DFT (r2SCAN) predicts that tetragonal AlGe4Ni3Y2 (P-4m2) has an energy of formation of -0.7 eV per atom.